One Kr atom in PSG with a cation fraction P/(P + Si) of 1/9 (model Si32P4O74) (at one cell's bottleneck, in a ring of 9 Si, 1 P and 10 O atoms, centred 1.37 Å from the nearest atom of the undisturbed glass, closest contact Kr to O 2.73 Å) was studied in r²SCAN+rVV10 (remark: not checked against measurements; the glass is a bond-switching model), where its barrier to permeation (highest point of the easiest path through the glass, relative to the free gas) equals 1.50 eV, its barrier to diffusion (highest point of the easiest path through the glass, relative to the lowest site) equals 1.82 eV and its zero-point correction to the barrier to permeation equals 0.02 eV.

One H2O molecule in Na2Si2O5 glass was studied in r²SCAN+rVV10 (remark: not checked against measurements; a learned potential made the glass; for the intact gas, which may also react with the glass; in some cells one of the path's saddles is unconfirmed, so the barrier may be too low, or a lower path may be missing), where its barrier to permeation (highest point of the easiest path through the glass, relative to the free gas, median over 5 cells) equals 0.14 eV, its barrier to permeation with zero-point energy (highest point of the easiest path through the glass, relative to the free gas, median over 5 cells) equals 0.23 eV, its barrier to diffusion (highest point of the easiest path through the glass, relative to the lowest site, median over 5 cells) equals 1.35 eV and its barrier to diffusion with zero-point energy (highest point of the easiest path through the glass, relative to the lowest site, median over 5 cells) equals 1.37 eV.

One N2 molecule in Si-rich a-SiN:H with 13 at.% H (Si52N56H16 model) (at one cell's bottleneck, in a ring of 8 Si and 6 N atoms, centred 1.22 Å from the nearest atom of the undisturbed glass, closest contact N to H 2.03 Å) was studied in PBE0-D3(BJ) on r²SCAN+rVV10 geometries (remark: not checked against measurements; the glass is a bond-switching model; for the intact gas, which may also react with the glass), where its barrier to permeation (highest point of the easiest path through the glass, relative to the free gas) equals 3.03 eV and its barrier to diffusion (highest point of the easiest path through the glass, relative to the lowest site) equals 3.07 eV.

One Xe atom in SiBCN glass (H atomic fraction 8%, model stoichiometry Si28B24N54C8H10) (at one cell's bottleneck, in a ring of 4 Si, 4 B, 2 C and 6 N atoms, centred 1.2 Å from the nearest atom of the undisturbed glass, closest contact Xe to H 2.65 Å) was studied in r²SCAN on r²SCAN+rVV10 geometries (remark: not checked against measurements; the glass is a bond-switching model; bonds of the glass change), where its barrier to permeation (highest point of the easiest path through the glass, relative to the free gas) equals 3.77 eV and its barrier to diffusion (highest point of the easiest path through the glass, relative to the lowest site) equals 3.90 eV.

One triplet O2 molecule in amorphous Ga2O3 (at one cell's bottleneck, in a ring of 5 Ga and 5 O atoms, centred 1.44 Å from the nearest atom of the undisturbed glass, closest contact O to Ga 2.17 Å) was studied in r²SCAN+rVV10 (remark: not checked against measurements; a learned potential made the glass; bonds of the glass change; the search can miss sites where the gas takes an electron or reacts; the gas is partly an ion, which semilocal DFT favours), where its barrier to permeation (highest point of the easiest path through the glass, relative to the free gas) equals 3.04 eV, its barrier to diffusion (highest point of the easiest path through the glass, relative to the lowest site) equals 2.50 eV and its zero-point correction to the barrier to permeation equals 0.05 eV.

Within PBE0-D3(BJ) on r²SCAN+rVV10 geometries, one triplet O2 molecule in amorphous Y2Si2O7 (at one cell's bottleneck, centred 1.75 Å from the nearest atom of the undisturbed glass, closest contact O to O 2.23 Å) (remark: not checked against measurements; a learned potential made the glass; bonds of the glass change; the search can miss sites where the gas takes an electron or reacts; what the saddle joins is unconfirmed; the barrier is only a lower bound for its path; the gas is partly an ion, which semilocal DFT favours; some of the gas's spin passes to the glass; one of the path's saddles is unconfirmed, so the barrier may be too low; a lower path may be missing) is found to have a barrier to permeation (highest point of the easiest path through the glass, relative to the free gas) of 3.16 eV and a barrier to diffusion (highest point of the easiest path through the glass, relative to the lowest site) of 2.70 eV.

Within r²SCAN+rVV10, one He atom in MgSiO3 glass (at one cell's bottleneck, in a ring of 3 Mg, 1 Si and 4 O atoms, centred 2.02 Å from the nearest atom of the undisturbed glass, closest contact He to O 2.15 Å) (remark: not checked against measurements; a learned potential made the glass) is found to have a barrier to permeation (highest point of the easiest path through the glass, relative to the free gas) of 0.77 eV, a barrier to diffusion (highest point of the easiest path through the glass, relative to the lowest site) of 0.76 eV and a zero-point correction to the barrier to permeation of 0.07 eV.

One HF molecule in amorphous SiOₓ with x = 1.5 (modelled as Si44O66) was studied in r²SCAN on r²SCAN+rVV10 geometries (remark: not checked against measurements; the glass is a bond-switching model; in some cells a lower path may be missing), where its barrier to permeation (highest point of the easiest path through the glass, relative to the free gas, median over 5 cells) equals 0.20 eV and its barrier to diffusion (highest point of the easiest path through the glass, relative to the lowest site, median over 5 cells) equals 0.67 eV.